According to LAK on r2SCAN geometries, a Ga atom (bonded to 4 O; 3.67 Å from the defect) at an O vacancy holding two H (charge 0; as two H on metals; the missing O was bonded to 3 Ga; nearest metals Ga at 1.9 Å, Ga at 1.9 Å, Ga at 2.1 Å, Ga at 3.1 Å and Ga at 3.6 Å) in amorphous oxide of In and Ga in the atomic ratio 1:5 (remark: such values missed their lab check; a learned potential made the glass) has a gallium-71 quadrupolar coupling C_Q of 11.4 MHz. According to HSE, Hf on Al's site next to S on N's site in wurtzite AlN in P63mc (in its lowest form at each charge) (remark: the pair may not be bound; not checked against measurements) has a (2+/+) double donor level above the valence band of 3.80 eV, a pressure coefficient of the (+2/+1) transition level relative to the valence band maximum of 1 meV/GPa and a d(EC − ET)/dp, +2/+1 level of 43 meV/GPa. According to r2SCAN on HSE06 geometries, V_B in h-boron nitride in P6_3/mmc, No. 194 (at the measured lattice, charge 0, spin 1/2, about C2v symmetry, nucleus: B with 3 N at 1.44 to 1.45 Å, 3.72 Å from the atom with the most spin, mean of 2 alike) (remark: may be spin-contaminated) has a ¹¹B nuclear quadrupole coupling eQV_zz/h of 3.72 MHz and a Voronoi atomic spin population ρ of 0.008 electrons. According to optB88-vdW//rev-vdW-DF2, CH3 adsorbed on Co/Si-terminated CoSi(100) precovered with 1.3 iPr-amd per nm² (1.56 nm² cell, iPr-amd: N,N'-diisopropylacetamidinate) (remark: the same calculation in rev-vdW-DF2 missed its lab check on clean surfaces; the clean surface's cell may differ in width) has a ΔE_ads relative to the clean surface (positive = weaker adsorption) of 0.12 eV. At the r²SCAN level, an H atom (neighbours Zn at 1.75 Å (which has 5 O), Zn at 1.77 Å (4 O); nearest O at 2.44 and 2.54 Å) at an O vacancy with one H 2.0 Å away (charge 0; as H on metal; the missing O was bonded to 2 In and 2 Zn; the metals nearest to the vacant site are Zn at 1.9 Å, In at 2.0 Å, In at 2.2 Å, Zn at 3.0 Å and Zn at 3.3 Å) in amorphous oxide of In and Zn in the atomic ratio 1:2 (remark: a learned potential made the glass; it may ionize in a larger cell; this form is never the stable one in HSE06) shows a s-projected atomic spin population (PAW sphere) of 0.035 electrons. According to rev-vdW-DF2, the reaction Ti(CH3)Cl3* → TiCl3* + CH3* on Si-terminated C54-TiSi2(111) precovered with 17.6 Ti per nm² (1.36 nm² cell) (remark: this method missed its lab check on clean surfaces' barriers) has an ETS relative to the gas-phase reactant of -4.79 eV. At the r2SCAN+rVV10 level, the band of the O-H stretch of hydrogen-bonded OH bonded to two Zn (one mode per cell) at the reacting site after the step O-H* + AlMe3 → O-AlMe2* + CH4 on InGaZnO4 (amorphous, surface OH: 6.9 nm⁻²) (1.2 nm² cell) (remark: such values missed their lab check in r2SCAN+rVV10; one small patch, and a learned potential made the glass; the product may have lower forms; rough for a hydrogen-bonded group) shows an anharmonic wavenumber estimated from a Morse potential of 3374 cm⁻¹. According to rev-vdW-DF2, the reaction CH2C(C)CH2* → CH2CC* + CH2* on Al-terminated NiAl(100) has a r‡(C–C), breaking bond of 2.18 Å, a ν‡ (magnitude of the imaginary frequency, fixed slab) of 362 cm⁻¹, a net QTAIM charge on the adsorbate in the transition state of -3.06 e and a ZPVE correction to the forward barrier height of -0.12 eV. At the r²SCAN level, a nearest-neighbor P_Si–H_i pair in zirconium(IV) silicate in I4_1/amd, No. 141 (charge -2) (remark: such values missed their lab check) shows an initial-state O 1s BE shift vs. pristine bulk (one atom at 1.8 Å from the defect center, lower-valued of 2 distinct environments there) of -1.13 eV, an initial-state ΔEB(O 1s) w.r.t. perfect crystal (one atom at r = 1.8 Å from defect center, higher-valued of 2 site types at this r) of -1.06 eV, an initial-state O 1s core-level binding energy shift relative to the pristine crystal for an atom 2.1 Å from the defect center of -0.54 eV, an initial-state O 1s core-level binding energy shift relative to the pristine crystal for an atom 2.3 Å from the defect center of -1.97 eV, an initial-state O 1s core-level binding energy shift relative to the pristine crystal for an atom 2.8 Å from the defect center of -0.49 eV and an initial-state O 1s core-level binding energy shift relative to the pristine crystal for an atom 2.9 Å from the defect center of -0.58 eV. According to r2SCAN-D4//ωB97X-D3(BJ), the product complex of the gas-phase ligand exchange Ir(Me-amd)(CO)2 + AlH3 → IrH(CO)2 + AlH2(Me-amd) (singlet; Me-amd: N,N'-dimethylacetamidinate) (remark: not checked against measurements) has a ΔH_298 with respect to the isolated reactants of -218.3 kJ/mol. According to RPBE//rev-vdW-DF2, atomic H adsorbed on Ni/Si-terminated NiSi(111) precovered with 1.3 (EtCp) per nm² (1.54 nm² cell) (remark: the same calculation in rev-vdW-DF2 missed its lab check on clean surfaces; the clean surface's cell may differ in width) has a ΔE_ads relative to the clean surface (positive = weaker adsorption) of -0.05 eV. At the r2SCAN+rVV10 level, the reaction Ga(CH3)3(g) → Ga(CH3)2* + CH3* (dissociative adsorption; Ga(CH3)2 goes to the N atom and CH3 to the In atom) at two bonded surface atoms (bare In and bare N) on clean (10-10) surface of GaN (1.32 nm² cell) (remark: this method missed its lab check on barriers; no saddle was found; the barrier from the intact adsorbed state is unknown) shows an E_act, measured from the start of the reaction coordinate of 0.00 eV. According to r2SCAN on HSE06 geometries, a nearest-neighbor Al_Zr–F_O pair in monoclinic zirconium(IV) oxide (charge +1, spin 1/2, on the O site with 3 Zr at a mean 2.09 Å, about C1 symmetry, nucleus: O with 3 Zr at 2.05 to 2.17 Å, 2.74 Å from the atom with the most spin) (remark: a lower, rearranged state exists) has a ¹⁷O CQ of -0.68 MHz and a Voronoi atomic spin population ρ of 0.061 electrons. At the PBEsol on HSE06 geometries level, Cu on Zn's site next to interstitial Li in wurtzite ZnO in P63mc (charge +1, spin 1/2, about C1 symmetry, nucleus: Zn with 4 O at 1.90 to 2.03 Å and 1 Li at 2.42 Å, 3.49 Å from the atom with the most spin) shows a zinc-67 nuclear quadrupole coupling constant (NQCC) of -17.1 MHz and a Voronoi atomic spin population ρ of 0.002 electrons. According to RPBE//rev-vdW-DF2, H2O adsorbed on Rh(111) with an F precoverage of 11.9 nm⁻² (1.01 nm² cell) (remark: the same calculation in rev-vdW-DF2 missed its lab check on clean surfaces) has a ΔE_ads (negative for stable adsorption) of -0.77 eV and a ΔE_ads relative to the clean surface (positive = weaker adsorption) of -0.69 eV. At the r²SCAN level, an O atom (bonded to 1 Ga and 3 Zn at 1.81 to 2.28 Å) in amorphous oxide of Ga and Zn in the atomic ratio 1:1 (defect-free, quenched sample 6) (remark: such values missed their lab check; a learned potential made the glass; the sign means little, as η is near 1) shows a ¹⁷O quadrupole coupling C_Q (eQV_zz/h) of -4.25 MHz and a quadrupolar asymmetry parameter ηQ of 0.97. According to r2SCAN ΔSCF on HSE06 geometries, an N atom (bonded to 2 Si at 1.64 to 1.66 Å with an angle of 152°; 0.0 Å from the defect's centre; 3.5 Å into the amorphous Si3N4 from the interface at the N face (000-1) of Al0.25Ga0.75N) at an N dangling bond (backed by two Si) (charge -1; 3.5 Å into the amorphous Si3N4 from the interface at the N face (000-1) of Al0.25Ga0.75N) in a stack of Si3N4 on the polar faces of Al0.25Ga0.75N (remark: atoms' shifts narrowly missed their lab check; one small model of the interface) has a N 1s core-level shift relative to the same atom in the defect-free structure of -2.58 eV. According to G0W0@ωB97X-D3(BJ)//ωB97X-D3(BJ), gaseous Cu(dmap)2 (name: bis(1-dimethylamino-2-propoxo)copper) (remark: not checked against measurements) has a binding energy of occupied level 25 counted down from the HOMO, degenerate levels counted once of 12.5 eV, a binding energy of occupied level 26 counted down from the HOMO, degenerate levels counted once of 12.7 eV, a binding energy of occupied level 27 counted down from the HOMO, degenerate levels counted once of 12.9 eV, a binding energy of occupied level 28 counted down from the HOMO, degenerate levels counted once of 13.1 eV, a binding energy of occupied level 29 counted down from the HOMO, degenerate levels counted once of 13.3 eV and a binding energy of occupied level 30 counted down from the HOMO, degenerate levels counted once of 13.3 eV. At the rev-vdW-DF2 level, the decomposition of (CH3)3CNH2* to CH3C(CH2)(CH3)NH2* + H* on the (0001) surface of ruthenium precovered with ethylbenzene at 1.3 molecules per square nanometer (1.59 nm² cell, PhEt: ethylbenzene) (remark: this method missed its lab check on clean surfaces' barriers) shows an intrinsic activation energy of the surface step, from the adsorbed reactant of 0.68 eV. According to r2SCAN+rVV10 on rev-vdW-DF2 geometries, an ordered monolayer of the alcohol C8H18O (R-OH → RO* + ½ H2, R = octyl) on (111) face of bare platinum (5 molecules per nm², 1 per cell) (remark: not checked against measurements) has a SAM formation energy per molecule vs the unfunctionalized surface and gas-phase precursor (negative if exothermic) of -0.30 eV and a Φ_bare of 5.84 eV. At the HSE level, a nearest-neighbor La_Hf–La_Hf pair in ferroelectric orthorhombic hafnium(IV) oxide (charge -1, spin 1/2, about C1 symmetry, nucleus: La with 8 O at 2.21 to 3.02 Å, part of the defect, 4.72 Å from the atom with the most spin) (remark: this charge is never the stable one; the defect's images may have set the spin's place; the electron may be partly the host's own) shows a Voronoi atomic spin population ρ of 0.009 electrons, a s-projected spin magnetization within the atom's PAW sphere of 0.001 electrons, a site-projected net spin of p character (PAW sphere) of 0.006 electrons and a f-electron spin density integrated over the atomic PAW sphere of 0.001 electrons. At the r2SCAN on HSE06 geometries level, a nearest-neighbor Fe_Ga–Zn_Ga pair in monoclinic gallium sesquioxide (charge 0, spin 2, on the Ga site with 4 O at a mean 1.84 Å and the Ga site with 6 O at a mean 2.00 Å, about C1 symmetry, nucleus: O with 2 Ga at 1.85 to 1.94 Å and 1 Fe at 1.96 Å, 1.96 Å from the atom with the most spin) (remark: in a test radical the isotropic part was over 25% off the all-electron value) shows an isotropic ¹⁷O hyperfine constant A_iso of -20.8 MHz and an anisotropic ¹⁷O hyperfine coupling constant b (A∥ = a + 2b) of -3.02 MHz. At the rev-vdW-DF2 level, the band of the symmetric N-H stretch of NH2 bonded to Si (one mode per cell) at the reacting site after the step N-H* + HfI4 → N-HfI3* + HI on β-Si3N4(0001) with NH2 and NH coverages of 6.0 and 6.0 nm⁻² (1.5 nm² cell) (remark: not checked against measurements; the product may have lower forms) shows an infrared band strength per cell for out-of-plane polarisation of 1.9 km/mol. According to ωB97X-D3(BJ), gaseous Hf(CH3)2Cl2 has a dipole moment μ of 1.64 D. At the GGA-PBEsol level, the band of the skeletal bend at CH bonded to two C and Ir (mixed with the skeletal bend at Ir bonded to two C and 9 Ir; bend of CH bonded to two C and Ir; the highest in wavenumber of 4 such; 2 modes per cell) at the reacting site after the step RuCp2 → Ru(C5H5)* + C5H5* on Ir(111), with a quarter layer of O in fcc hollows (2×2) (1.0 nm² cell) (remark: not checked against measurements; the product may have lower forms) shows an infrared band strength per cell for out-of-plane polarisation of 0.4 km/mol. According to r2SCAN+rVV10, Na-Sc co-doped wurtzite ZnO with 8.33% Na and 8.33% Sc on the cation sites (stress-free, one quasi-random Zn40Na4Sc4O48 cell) (remark: not checked against measurements) has an ε⊥(0) relative to c at fixed strain of 8.58 and a static relative permittivity εr along c at constant strain of 10.21. At the r²SCAN level, S on C's site next to interstitial N in 4H-SiC in P63mc (on the hexagonal site of C, net spin 1 μB at charge 0 and 0 μB at charge -1, in a metastable form at charge -1) (remark: one charge is never the lowest (negative U); one charge would lose its carrier to a band; such energies were too low in their lab check) shows a vertical absorption energy for exciting an electron from the defect at charge -1 to the conduction band of 0.21 eV and an Eem for hole capture at q = -1 (vertical, if radiative) of 2.40 eV. At the spin-polarized r2SCAN+rVV10 on geometries relaxed without spin level, a shorted capacitor of wurtzite Al0.75Y0.25N (0001) between W(110) electrodes (8 cation planes thick, ordered alloy with zigzag chains of the rarer cation, bcc W strained to fit the film, single domain) (remark: the same calculation in r2SCAN+rVV10 missed its lab check; the electrode is strained by up to 5.4%; an interface reacted; includes any change in the interface's bonding) shows a switching-induced shift of the electron injection barrier (P away from minus toward the electrode) of -0.85 eV. At the PBEsol ΔSCF on r2SCAN+rVV10 geometries level, a C atom (bonded to H and 2 C) of intact adsorbed hexafluoroacetylacetone (enol) on clean GaAs(110) (coverage 0.74 per nm²) (remark: not checked against measurements) shows a C 1s XPS chemical shift with respect to gaseous hfacH (C bonded to H and 2 C) of -2.78 eV. According to PW6B95-D3(BJ)//ωB97X-D3(BJ), the product complex of the gas-phase protolysis Co(Me-amd)2 + HCl → Co(Me-amd)Cl + HMe-amd (quartet; HMe-amd: N,N'-dimethylacetamidine, Me-amd: N,N'-dimethylacetamidinate) (remark: not checked against measurements) has a ΔH_298 with respect to the isolated reactants of -157.6 kJ/mol. At the ωB97M-V/SMD//B3LYP-D4 level, the third intermediate in the aqueous cleavage of the Si-N bond of Si(NHSiH3)2(NH2)-NH2 (a cluster model of silicon nitride) by HO2⁻ (keeping its O-O bond) (3 further explicit waters, etchant at 1 mol/L, associative path; at this point: adduct) shows a Si-N Wiberg bond order (bond to the leaving group) of 0.40, an IAO partial charge of the central Si of 1.69 e, a leaving-nitrogen IAO charge of -0.77 e and a Wiberg bond index (WBI) for the new Si-O bond of 0.66. According to HSE06 on r2SCAN geometries, the 78 O atoms in amorphous oxide of Ga and Zn in the atomic ratio 1:5 (defect-free, quenched sample 6) (remark: such values missed their lab check; a learned potential made the glass) has a mean abs(C_Q) of O-17 over all sites of 2.96 MHz, an average magnitude of C_Q(¹⁷O) for the 17 O atoms bonded to 3 metals of 4.41 MHz and an average magnitude of C_Q(¹⁷O) for the 59 O atoms bonded to 4 metals of 2.53 MHz.